Simulation summary

InGaPAs [P3m1], strained +1.8% in shear between [11̄00] and [112̄0] by DFT-PBE → energy relative to the unstrained cell 0.733 meV/atom, shear stress 0.548 GPa
MgPb [P4/mmm], +2.4% biaxial strain in the (001) plane by PBE+D3(BJ) (remark: doubtful) → energy relative to the unstrained cell 3.189 meV/atom